HSE06 predicts that HgZn3Se4 (Pmn21) has a formation enthalpy of -0.73 eV atom⁻¹.

Boltzmann equation in r2SCAN+rVV10 gives tetragonal Be2 Cu1 Ga1 Te4 (I-42m, tetragonal) a wave-like tunneling fraction of the lattice thermal conductivity at 300 K from the Boltzmann transport equation with r2SCAN of 0.32 %, a κL,max/κL,min at 300 K (r2SCAN, BTE) of 1.19, a lowest directional κL at 300 K (r2SCAN, phonon BTE) of 18.94 W/(m K), an average phonon broadening relative to mode frequency at 300 K from the BTE with the r2SCAN functional of 0.67 % and an average lattice thermal conductivity at 300 K from the Boltzmann transport equation with r2SCAN of 21.34 W/(m K).

r2SCAN+rVV10 gives cubic In1 Zr3 (Pm-3m, cubic) a magnetization M of 0.00 Bohr magnetons per atom.

r2SCAN+U+rVV10 predicts that monoclinic Co3 Li2 O6 (Cc, monoclinic) has a magnetization M of 0.00 Bohr magnetons per atom.

r2SCAN predicts that Fe13Pb2 (P-1) has a width of the energy window where the principal components of Re ε differ in sign of 0.00 eV, a chroma C* of 3, a L* of 78.2, a color coordinate a* of 1, a CIE b* of 3 and a minimum principal-axis plasma energy ħω_p,min of 4.15 eV.

r2SCAN gives monoclinic Al4 As4 Cd1 S1 (Cm, monoclinic) a volumetric mass density of 3.94 g/cc, a decomposition energy ΔEd (compound minus competing phases) of 57 meV/atom and an E_coh per atom of 3.61 eV atom⁻¹.

r2SCAN predicts that a monoclinic Ca1 Ge2 N2 Sr2(2 0 -1) slab (P21/m, monoclinic) has a surface energy σ of 0.76 J/m^2.

r2SCAN with the gap of HSE06, with independent particles gives rhombohedral Cl12 Sc7 (R-3, rhombohedral) a film k at 248 nm of 0.29 and a film RI at 248 nm of 1.73.